First-principles data

bilayer of GaSe-type In2SSe (Se-In-In-S from the bottom) on GaSe-type In2SSe (S-In-In-Se from the bottom) in AbbA AccA stacking, anion positions in capital letters, lowest atomic plane first
functional: r2SCAN+rVV10
remark: not checked against measurements
energy relative to AbbA BaaB stacking: 78.50 meV per unit cell
interlayer spacing between the facing atomic planes: 3.849 Å

a bilayer of GaSe-type GaInTe2 (Te-Ga-In-Te from the bottom) in AbbA CbbC stacking, sites lettered from the bottom, anions in capitals
functional: rev-vdW-DF2
remark: not checked against measurements; sensitive to the choice of valence shells
energy relative to AbbA BaaB stacking: -7.81 meV per unit cell
interlayer spacing between the facing atomic planes: 3.240 Å

a bilayer of GaSe-type In2SSe (S-In-In-Se from the bottom) on InSe with its upper layer shifted 5/12 of the cell's long diagonal from AbbA AccA stacking, sites lettered from the bottom, anions in capitals, strained to a common lattice, AbbA BaaB is at 1/3
functional: r2SCAN+rVV10
remark: not checked against measurements
energy relative to AbbA BaaB stacking: 10.82 meV per unit cell
interlayer spacing between the facing atomic planes: 3.158 Å
electrostatic potential step (vacuum above minus below): 127.3 mV